Simulation summary

[DFT-r2SCAN] Rb2HfF6 (P-3m1): lattice parameter a = 6.084 Å, cell parameter along the c axis = 4.756 Å, ρ_calc = 5.048 g cm⁻³, avg. NN distance r_NN = 2.192 Å, shortest interatomic distance = 1.994 Å; vs lab value: a = 6.14, c = 4.82 Å (hexagonal, powder, X-ray diffraction card)
[DFT-PBEsol] In2GaSb3 (C2/m), Zn on the Ga site (Zn_{Ga}), 1 of 4 replaced: lattice parameter a = 6.062 Å, unit-cell parameter b = 5.919 Å, cell parameter along the c axis = 17.31 Å, average distance from the impurity site to the 8 nearest atoms = 3.030 Å, lattice volume change on a per-atom basis = 0.236 %